crystal; case; method; remark; ²⁷Al isotropic hyperfine coupling constant [MHz]; ²⁷Al dipolar hyperfine coupling b (A∥ = a_iso + 2b) [MHz]
aluminum nitride (AlN); Ge_Al–O_N, charge +1, spin 1/2, about Cs symmetry, nucleus: Al with 1 O at 1.84 Å and 3 N at 1.86 to 1.89 Å, 3.3 Å from the atom with the most spin; PBEsol on HSE06 geometries; "this charge is never the stable one; the isotropic part lacks core polarization"; -3.61; 0.64
theta-Al₂O₃; point defect Mg_Al, charge 0, spin 1/2, on the Al site with 6 O at a mean 1.93 Å, about C1 symmetry, nucleus: Al with 6 O at 1.87 to 1.96 Å, 1.96 Å from the atom with the most spin; PBEsol on HSE06 geometries; "HSE06, which gave the structure, may spread the hole too far; the isotropic part lacks core polarization"; -10.2; 0.48